{"formula": "Zr4NbC5", "sg": "I4/m", "xc": "SevenNet-l3i5 (machine-learned potential)", "remark": "without LO-TO splitting", "highest phonon wavenumber at q = 0 (without LO–TO splitting) [cm-1]": 567}
{"formula": "AuS", "sg": "P21/c, monoclinic", "xc": "vdW-DF3-opt2", "calculated electronic band gap [eV]": 0.16}
{"formula": "Al3NO7", "sg": "R3m, rhombohedral", "xc": "evGW@r2SCAN", "calculated lowest direct band-gap energy E_dir [eV]": 7.174}
{"formula": "BaSrMnZn2As2O2", "sg": "I4mm, tetragonal", "case": "+1% biaxial strain in the (001) plane", "xc": "r²SCAN", "net magnetization [μB/atom]": 0.54}